Simulation summary

We ran HSE06 on AgRhF7 (Pnma) and found that its calculated VBM–CBM gap is 1.95 eV. We ran r2SCAN on CsNaTiF6 (Pbcm) and found that its stiffness matrix element C11 is 58.2 GPa, its stiffness matrix element C12 is 31.1 GPa, its stiffness matrix element C13 is 17.2 GPa, its stiffness matrix element C22 is 39.7 GPa, its stiffness matrix element C23 is 15.2 GPa and its stiffness matrix element C33 is 69.2 GPa. When AgHgGaBr4 (I-4) is calculated with r2SCAN+rVV10, the Ga–Br nearest-neighbor distance is 2.35 Å, the Ag–Br nearest-neighbor distance is 2.83 Å and the Ag–Hg nearest-neighbor distance is 2.83 Å. When C10H10N2S6 (P-1) is calculated with r2SCAN, the r²SCAN bandgap excluding SOC is 0.86 eV. We ran r2SCAN+rVV10 on C15H13Cl2NO2 (P-1) and found that its principal EFG component Vzz at the N site is -9.95 ×10²¹ V/m², its N quadrupolar asymmetry parameter ηQ is 0.28, its unsigned quadrupole coupling constant (QCC) of N is 4.92 MHz and its position of the highest-frequency peak in the nitrogen NQR spectrum is 4.04 MHz. When CsCoZrSe3 (P2_1/m) is calculated with r2SCAN+rVV10, the mean atoms-in-molecules (AIM) basin volume for Cs is 36.1 Å^3, the mean atoms-in-molecules (AIM) basin volume for Co is 13.7 Å^3, the mean atoms-in-molecules (AIM) basin volume for Zr is 13.5 Å^3 and the mean atoms-in-molecules (AIM) basin volume for Se is 32.3 Å^3. We ran r2SCAN on Cu6Zn5Al (Cmmm) and found that its modulus of rigidity is 44.3 GPa, its Young's modulus (Y) is 120 GPa, its Poisson's ratio σ is 0.35, its calculated density is 8.14 g/cm^3, its bulk modulus is 136 GPa and its universal anisotropy factor AU is 10. We ran r2SCAN+U on Tb2CuB8O16 (P2_1/c) and found that its n(Tb 5d) per atom summed over filled states is 1.1, its occupied Tb 5d band center relative to the valence band maximum is -3.66 eV, its n(Cu 3d) per atom summed over filled states is 9.2, its occupied Cu 3d band center relative to the valence band maximum is -2.90 eV, its n(B 2p) per atom summed over filled states is 1.1 and its occupied B 2p band center relative to the valence band maximum is -5.62 eV.